Computed values

When Mo(N(CH3)2)4/Mo(321) with 10.8 nm⁻² of preadsorbed H (1.67 nm² surface supercell) is calculated with rev-vdW-DF2, the shortest adsorbate-surface Mo-Mo bond length is 2.63 Å, the smallest bond length between N of the adsorbate and Mo of the surface is 2.14 Å, the longest molybdenum-nitrogen bond length in the adsorbate is 2.14 Å and the longest carbon-nitrogen bond length in the adsorbate is 1.48 Å.